| Crystal | Space group | Method | Result |
|---|---|---|---|
| BrI7Sn4 | P3m1, No. 156 | r2SCAN+rVV10 | mean atoms-in-molecules (AIM) basin volume for Sn 25.0 Å^3; mean atoms-in-molecules (AIM) basin volume for I 47.9 Å^3; mean atoms-in-molecules (AIM) basin volume for Br 39.2 Å^3 |
| O5Se2Y2Zr2 | I4/mmm, No. 139 | r2SCAN | mean atoms-in-molecules (AIM) basin volume for Y 13.6 Å^3; mean atoms-in-molecules (AIM) basin volume for Zr 11.1 Å^3; mean atoms-in-molecules (AIM) basin volume for O 16.4 Å^3; mean atoms-in-molecules (AIM) basin volume for Se 28.3 Å^3 |
| NaEu2Te3 | C2/c | r2SCAN+rVV10 | mean atoms-in-molecules (AIM) basin volume for Na 10.1 Å^3; mean atoms-in-molecules (AIM) basin volume for Eu 20.9 Å^3; mean atoms-in-molecules (AIM) basin volume for Te 49.1 Å^3 |
| Ag2Sr2Zn15 | R-3m, No. 166 | r2SCAN | mean atoms-in-molecules (AIM) basin volume for Sr 18.3 Å^3; mean atoms-in-molecules (AIM) basin volume for Ag 19.1 Å^3; mean atoms-in-molecules (AIM) basin volume for Zn 16.4 Å^3 |
| C5H4AgN5O4 | P21/c, No. 14 | r2SCAN+rVV10 | mean atoms-in-molecules (AIM) basin volume for Ag 20.3 Å^3; mean atoms-in-molecules (AIM) basin volume for C 8.0 Å^3; mean atoms-in-molecules (AIM) basin volume for O 15.5 Å^3; mean atoms-in-molecules (AIM) basin volume for N 11.5 Å^3; mean atoms-in-molecules (AIM) basin volume for H 4.2 Å^3 |
| Al2Cu2Sr3 | Pbcm, No. 57 | r2SCAN | mean atoms-in-molecules (AIM) basin volume for Sr 22.0 Å^3; mean atoms-in-molecules (AIM) basin volume for Cu 27.0 Å^3; mean atoms-in-molecules (AIM) basin volume for Al 32.0 Å^3 |
| K2MnVF6 | Fm-3m | r2SCAN+U | mean atoms-in-molecules (AIM) basin volume for K 18.8 Å^3; mean atoms-in-molecules (AIM) basin volume for Mn 9.5 Å^3; mean atoms-in-molecules (AIM) basin volume for V 9.9 Å^3; mean atoms-in-molecules (AIM) basin volume for F 14.5 Å^3 |
| Pt3Sb | Cmmm, No. 65 | r2SCAN | mean atoms-in-molecules (AIM) basin volume for Pt 17.5 Å^3; mean atoms-in-molecules (AIM) basin volume for Sb 15.5 Å^3 |